Calculated properties

With r2SCAN+U, we obtain for sodium cobalt chloride (NaCoCl4) [No. 2] a calculated energy gap of 1.16 eV.